compound; space group; system; method; remark; result
clean Mo(110); -; reaction SiMe3(OMe) → SiMe3* + OMe* (SiMe3(OMe) = methoxytrimethylsilane), lateral cell area: 1.12 nm²; r²SCAN+rVV10; -; "dTS(Si–O) of the bond cleaved in the reaction 1.78 Å; lower bound on ν_imag of the transition state 109 1/cm"
an isolated pair of neutral O and Na atoms; -; lowest electronic state found, head-on collision, by centre-of-mass energy; scalar-relativistic ωB97M-V; not checked against measurements; "minimum internuclear distance at a collision energy of 1000 eV 0.2926 Å; minimum internuclear distance at a collision energy of 3000 eV 0.1641 Å"
gas-phase elimination of the OH⁻ anion from GaCl(OH)2⁻ to leave GaCl(OH); -; -; ωB97M-V//ωB97X-D3(BJ); not checked against measurements; dissociation energy at 0 K 3.60 eV
gas-phase reaction H2O + Si(OCH3)(OSiH3)3 → Si(OH)(OSiH3)3 + CH3OH; -; "second reactant: a molecular model of a methoxy group; surface modeled: silica"; r²SCAN-D4//ωB97X-D3(BJ); not checked against measurements; ΔHr(T = 298 K) 4.7 kJ mol⁻¹
3-atom Au cluster on the Cu(111) surface; -; putative global minimum, unreacted with the surface; RPBE; the same calculation in r2SCAN+rVV10 missed its lab check; "−E_form per atom of the adsorbed cluster, relative to isolated adatoms (positive = stable) 0.03 eV; adatom detachment energy (one atom, final state an isolated adatom) 0.14 eV; formation energy per atom with respect to bulk metal -0.03 eV; E_bind per atom, free-atom reference (positive = stable) 2.48 eV"
Si(001)–Si4O5N2 interface; -; "Si atom (bonded to 1 F at 1.58 Å, 1 O at 1.61 Å and 2 N at 1.72 to 1.76 Å; bonded to the added F; 1.8 Å into the amorphous Si4O5N2 from the interface) at a Si dangling bond (backed by two N and one O) with added F (charge 0; 2.4 Å into the amorphous Si4O5N2 from the interface) in a stack"; HSE06 ΔSCF; "atoms' shifts narrowly missed their lab check; one small model of the interface; the frozen core made Si's shifts 12% too large in test molecules"; Si 2p core-level shift (CLS) referenced to the same atom in the defect-free cell 0.88 eV
quartz (silicon(IV) oxide); #154; C_O defect, net spin moment: 0 μB for charge +2, 1 μB for charge +1; r2SCAN meta-GGA; "one charge is never the lowest (negative U); such values missed their lab check"; "relaxation energy in charge state +2, from the equilibrium geometry of charge state +1 1.43 eV; mean number of phonons emitted (Huang–Rhys factor) on relaxing in charge state +2 from the charge +1 geometry 21; effective phonon energy ħΩ in charge state +2, along the +2/+1 configuration coordinate 59 meV; relaxation energy in charge state +1, from the equilibrium geometry of charge state +2 1.50 eV; mean number of phonons emitted (Huang–Rhys factor) on relaxing in charge state +1 from the charge +2 geometry 22; effective phonon energy ħΩ in charge state +1, along the +2/+1 configuration coordinate 60 meV"
gaseous WH2Cl2⁻; -; quartet, anion of: dichlorodihydridotungsten; ωB97X-D3(BJ); -; "distance from central W to ligand H 1.719 Å; distance from central W to ligand Cl 2.395 Å; Cl-W-Cl bond angle 144 °; smallest Cl–W–H valence angle 100 °; maximum bond angle θ(Cl-W-H) 101 °; H-W-H bond angle 105 °"
added Ga atom in a-SiN:H (H content 20 at.%); -; q = 0, ensemble mean over amorphous models, lowest-energy site in each; r2SCAN meta-GGA; "this method missed its lab check; the glass is a bond-switching model; the guest binds to a flaw of the glass in some cells"; NN distance around Ga 1.66 Å
indium gallium zinc oxide (InGaZnO4); #10; F_i defect, Ga and Zn ordered in rows, charge +2, spin 3/2, about Cs symmetry, nucleus: In with 6 O at 2.14 to 2.25 Å, 6.61 Å from the atom with the most spin, mean of 2 alike; r²SCAN on HSE06 geometries; the isotropic part lacks core polarization; "indium-115 isotropic HFC constant -5.34 MHz; ¹¹⁵In dipolar hyperfine coupling T (A∥ = A_iso + 2T) 0.08 MHz"
bare Ru(0001); -; "reaction [C5H6O2]H* + HfCp(NMe2)3 → [C5H6O2]Hf(C5H5)(NMe2)2* + HNMe2 (HfCp(NMe2)3 = (cyclopentadienyl)tris(dimethylamido)hafnium) at a full inhibitor layer of acetylacetone (enol) (bound by Hacac → C5H7O2* + ½ H2; 2.5 per nm²), 1.57 nm² cell, gas at 10 Pa"; transition-state theory on r²SCAN+rVV10; "not checked against measurements; with estimated vibrations"; "Arrhenius Ea of the reaction from the adsorbed state at 250 °C 0.53 eV; log10 of the prefactor of the reaction from the adsorbed state in s⁻¹ at 250 °C 8.4; log10[k(250 °C)/s⁻¹] for the adsorbed precursor state reacting 3.2; log10 of the backward rate constant (s⁻¹) at 250 °C 7.9; log10 of the fraction of impinging molecules that react at 250 °C -7.1"
interstitial Na impurity in carbon-doped silicon oxide (SiCOH) with 2 CH3 per 3 Si; -; charge state 0, averaged over cells; r2SCAN meta-GGA; "not checked against measurements; the glass is a bond-switching model; charge or spin leaves the guest in some cells"; Em (10 Å, from lowest-energy site) 0.42 eV